α-quartz SiO2(0001) with 9.7 geminal silanols per nm², etch step (*O)2SiF2 + ClF3(g) → (*O)SiF3 + *OClF2 (ClF3 breaking the Si-O back bond), 1.44 nm² cell; transition-state theory on HSE06-D3(BJ)//r²SCAN+rVV10 with a ωB97M-V cluster correction (remark: r2SCAN+rVV10 missed its lab check on barriers; a lower path may exist; this method's largest rise lies between other states); log10 of the rate of passage through the TS in s⁻¹ per free site from the gas-phase reactant at 1 Torr and 25 °C -18.0; log10 of the rate of passage through the TS in s⁻¹ per free site from the gas-phase reactant at 1 Torr and 250 °C -10.2; log10 of the rate of passage through the TS in s⁻¹ per free site from the gas-phase reactant at 1 Torr and 600 °C -5.8; common logarithm of the rate coefficient in s⁻¹ for crossing the barrier from the adsorbed state at 25 °C -13.8; common logarithm of the rate coefficient in s⁻¹ for crossing the barrier from the adsorbed state at 250 °C -3.1; common logarithm of the rate coefficient in s⁻¹ for crossing the barrier from the adsorbed state at 600 °C 2.6
Ge(110) with a monolayer of H (one on each outermost Ge atom), etch step (*Ge)(*GeH)2Ge(OH) + HF(g) → (*Ge)(*GeH)GeF(OH) + *GeH2 (HF breaking the Ge-Ge chain bond), supercell cross-section 1.36 nm²; transition-state theory on r²SCAN+rVV10 (remark: this method missed its lab check on barriers); log10 of the rate of passage through the TS in s⁻¹ per free site from the gas-phase reactant at 1 Torr and 25 °C -22.1; log10 of the rate of passage through the TS in s⁻¹ per free site from the gas-phase reactant at 1 Torr and 250 °C -11.5; log10 of the rate of passage through the TS in s⁻¹ per free site from the gas-phase reactant at 1 Torr and 600 °C -5.7; common logarithm of the rate coefficient in s⁻¹ for crossing the barrier from the adsorbed state at 25 °C -21.0; common logarithm of the rate coefficient in s⁻¹ for crossing the barrier from the adsorbed state at 250 °C -6.8; common logarithm of the rate coefficient in s⁻¹ for crossing the barrier from the adsorbed state at 600 °C 0.9